In experiments on ZnSnO3 (phase not stated), the band gap is 3.5 eV (1e+20 carriers per cm³). According to HSE06, ZnSnO3 [Pnc2] has a computed widest gap near the Fermi level of 2.688 eV and a computed gap between filled and empty levels of 2.688 eV.
According to r²SCAN+D4, a B substitutional on Zn (site 2 of 2) in CdHg₃Zn₂S₆ (cadmium mercury zinc sulfide) [No. 156] (substitution level 1/6) has a computed widest gap near the Fermi level of 0.471 eV and a computed gap between filled and empty levels of 0.000 eV.
At the HSE06 level, a neutral Cd monovacancy in CdHg₂STe₂ [No. 5] (periodic cell with 24 atoms) shows a computed widest gap near the Fermi level of 1.615 eV and a computed gap between filled and empty levels of 0.000 eV.
At the HSE06 level, a neutral Zn monovacancy in ZnInGeN₃ [No. 4] (periodic cell with 36 atoms) (remark: doubtful) shows a computed widest gap near the Fermi level of 1.157 eV.
At the HSE06 level, a Se substitutional on O (site 3 of 4) in NaH₂S₂O₄ [No. 5] (with 12.5% selenium) shows a computed widest gap near the Fermi level of 4.099 eV and a computed gap between filled and empty levels of 4.099 eV.
At the DD-RSH-CAM level, an Er substitutional on Bi in tetragonal zircon bismuth vanadate [No. 141] (substitution level 1/6) (remark: doubtful) shows a computed widest gap near the Fermi level of 4.519 eV.
According to HSE03, S substituting for Se (site 1 of 3) in a sheet of W2Se3Te (5.56% S) (remark: doubtful: the step to a band edge, which was taken from another method's bands, may not hold here) has a computed widest gap near the Fermi level of 0.279 eV.
At the GGA-PBEsol level, an As substitutional on Sb in Cs₂AuSb (cesium gold antimonide) [No. 63] (substitution level 1/8) shows a computed widest gap near the Fermi level of 0.982 eV and a computed gap between filled and empty levels of 0.982 eV.
At the HSEsol level, a neutral S monovacancy (site 3 of 6) in Mg₃Cd₅S₆Se₂ [No. 8] (periodic cell with 32 atoms) shows a computed widest gap near the Fermi level of 2.251 eV and a computed gap between filled and empty levels of 2.251 eV.
At the HSE06 level, a two-dimensional (2D) nanosheet of HfPt₂S₃Se₃ shows a computed widest gap near the Fermi level of 1.507 eV and a computed gap between filled and empty levels of 1.507 eV.
At the PBEsol+D3 level, MgAg₂GeS₄ [No. 31] shows a computed widest gap near the Fermi level of 0.989 eV and a computed gap between filled and empty levels of 0.989 eV.
According to GW (G₀W₀@r²SCAN), CdI2-type silicon disulfide has a computed widest gap near the Fermi level of 2.558 eV and a computed gap between filled and empty levels of 2.558 eV.
According to SCAN0, Cl substituting for Br (site 2 of 4) in AlBr4 [P-1] (4.17% Cl) has a computed widest gap near the Fermi level of 4.471 eV and a computed gap between filled and empty levels of 4.471 eV.
According to HSE06+D3(BJ), a neutral Se monovacancy (site 1 of 5) in Zr₂Sn₃S₅Se₅ [No. 156] (periodic cell with 45 atoms) has a computed widest gap near the Fermi level of 0.923 eV and a computed gap between filled and empty levels of 0.923 eV.
According to HSE06+D3(BJ), Mg₃Zn₅O₈ (magnesium zinc oxide) [No. 42] has a computed widest gap near the Fermi level of 3.140 eV and a computed gap between filled and empty levels of 3.140 eV.
According to HSE06, a neutral Zr-on-Lu antisite (site 1 of 2) in Lu4Zr3O12 [P-1] (38-atom cell) has a computed widest gap near the Fermi level of 4.514 eV, a computed gap between filled and empty levels of 1.272 eV, a net spin moment of the cell of 1 μB and a largest spin moment on one atom of 0.281 μB.